{"formula": "breakdown of Ru(PF₃)₅* into Ru(PF₃)₄* and PF₃* on an Ru(0001) surface carrying a preadsorbed H layer of 7.5 atoms per nm²", "case": "supercell area of 1.59 nm²", "xc": "rev-vdW-DF2", "remark": "this method missed its lab check on clean surfaces' barriers; the barrier may be too high, as the path starts above the reactants' lowest state; no saddle was found on the path; the clean surface's value is doubtful", "shift in the gas-referenced energy maximum of the proposed path relative to the clean surface [eV]": 0.64}
{"formula": "reaction Cu(hfac)(vtms)* → Cu(hfac)* + vtms* on Al-terminated θ-CuAl2(001) precovered with 5.5 C2H5 per nm²", "case": "1.83 nm² cell, hfac: hexafluoroacetylacetonate, vtms: vinyltrimethylsilane, SiC5H12", "xc": "r²SCAN+rVV10//rev-vdW-DF2", "remark": "the same calculation in rev-vdW-DF2 missed its lab check on clean surfaces' barriers; the surface itself rearranges; no saddle was found on the path; it binds differently on the clean surface; the clean surface's value is doubtful", "shift in the gas-referenced energy maximum of the proposed path relative to the clean surface [eV]": 2.85}